- orthorhombic Al2GaSb3 (space group C222_1): GGA-PBEsol formation energy from the elements -0.11 eV/atom
- Ba2Hg (space group I4/mmm): GGA-PBEsol formation energy from the elements -0.42 eV/atom
- CsAlH2 (space group Cmcm): HSE06 formation energy from the elements -0.23 eV/atom
- orthorhombic CoCa2O3 (space group Immm): BEEF-vdW formation energy from the elements -2.31 eV/atom
- Mg3NBi (space group Pm-3m): PET-OMat-S+D3(BJ) (machine-learned potential) formation energy from the elements -0.61 eV/atom
- rhombohedral Bi2Te3 (space group R-3m): optB88-vdW formation energy from the elements -0.25 eV/atom; vs expt.: formation enthalpy -17.9 kcal/mol (298 K, EMF)
- tetragonal Al4W2Nb3Ti3 (space group I4/mmm): TPSS formation energy from the elements -0.22 eV/atom
- orthorhombic TlMgLiO3 (space group Imm2): GGA-PBEsol formation energy from the elements -1.69 eV/atom
- tetragonal GaRuSr2N (space group P4/mmm): optB88-vdW (remark: doubtful: it includes the strain energy of another functional's geometry) formation energy from the elements -0.53 eV/atom
- monoclinic In6PSb3As2 (space group C2): GGA-PBEsol formation energy from the elements -0.12 eV/atom
- VAu (space group Cmmm): HSE06 (remark: doubtful: it includes the strain energy of another functional's geometry) formation energy from the elements 0.10 eV/atom
- BaSr3Mg2P4 (space group Cm): vdW-DF3-opt2 formation energy from the elements -1.08 eV/atom
- CaIrGaMg (space group R3m): GGA-PBEsol formation energy from the elements -0.32 eV/atom
- Sr3SSe2 (space group P-3m1): LAK formation energy from the elements -2.36 eV/atom
- trigonal In2GaSb3 (space group P3m1): PET-OMAD-S (machine-learned potential) formation energy from the elements -0.07 eV/atom
- tetragonal ZrSc4N4 (space group I4/m): GGA-PBEsol formation energy from the elements -1.84 eV/atom